First-principles data

Calculations on GaCO<sub>3</sub>F (Pnma, #62) with r2SCAN+rVV10 yield a net spin moment of 0.00 μB/atom.
Calculations on VCr<sub>2</sub>MnTe<sub>6</sub> (P-31c, #163) with r²SCAN yield a net spin moment of 1.21 μB/atom.
Calculations on MoGeBi (Pm, #6) with r2SCAN+rVV10 yield a net spin moment of 0.00 μB/atom.
Calculations on Sn<sub>2</sub>GaSb (I-42m, #121) with r2SCAN+rVV10 yield a net spin moment of 0.00 μB/atom.
Calculations on Bi<sub>2</sub>Ag<sub>4</sub>Mg (P-1, #2) with r2SCAN+rVV10 yield a net spin moment of 0.00 μB/atom.
Calculations on Fe<sub>6</sub>MoTi<sub>2</sub> (P6<sub>3</sub>/mmc, #194) with r²SCAN yield a net spin moment of 1.40 μB/atom.
With r²SCAN, we obtain for Mo<sub>13</sub>Ti<sub>3</sub> (Amm2, #38) a net spin moment of 0.00 μB/atom.
With r²SCAN, we obtain for In2TaO5 (C2/c) a net spin moment of 0.00 μB/atom.
With r²SCAN, we obtain for Al<sub>4</sub>Mo<sub>3</sub>Ti<sub>9</sub> (P4/mmm, #123) a net spin moment of 0.00 μB/atom.
With PBEsol, we obtain for CrTiNb8O7 (P4/mmm) a net spin moment of 0.00 μB/atom.
Calculations on MoAl<sub>2</sub>GaTe<sub>6</sub> (P-42m, #111) with r2SCAN+rVV10 yield a net spin moment of 0.00 μB/atom.
Calculations on Al<sub>3</sub>NiGe<sub>3</sub> (P-3m1, #164) with PBEsol yield a net spin moment of 0.00 μB/atom.
With r2SCAN+U, we obtain for Mg<sub>2</sub>CO<sub>3</sub>F<sub>2</sub> (C2/c, #15) a net spin moment of 0.00 μB/atom.
Calculations on Hf<sub>2</sub>ZnO<sub>5</sub> (P6<sub>3</sub>/mmc, #194) with r²SCAN yield a net spin moment of 0.00 μB/atom.
Calculations on IrLuO<sub>4</sub> (Pnnm, #58) with HSE06 yield a net spin moment of 0.00 μB/atom.
Calculations on MoScO<sub>3</sub> (P-1, #2) with r²SCAN yield a net spin moment of 0.00 μB/atom.
With r2SCAN+rVV10, we obtain for NbLaSe<sub>4</sub> (P2/c, #13) a net spin moment of 0.00 μB/atom.
Calculations on NaV2O4 (Cmcm) with r²SCAN yield a net spin moment of 0.00 μB/atom.
Calculations on BeAl2O4 (Pnma) with r2SCAN+rVV10 yield a net spin moment of 0.00 μB/atom.
Calculations on Nb15Al3Sn2 (R32) with r²SCAN yield a net spin moment of 0.00 μB/atom.
Calculations on AuCdS<sub>2</sub> (P-1, #2) with r2SCANh yield a net spin moment of 0.00 μB/atom.
Calculations on Cu3VO4 (I-42m) with r2SCAN+U yield a net spin moment of 0.00 μB/atom.
Calculations on Mg<sub>5</sub>Se<sub>3</sub>S<sub>2</sub> (Cmc2<sub>1</sub>, #36) with r²SCAN yield a net spin moment of 0.00 μB/atom.
Calculations on TaZr<sub>4</sub>B<sub>2</sub> (C2/m, #12) with r²SCAN yield a net spin moment of 0.00 μB/atom.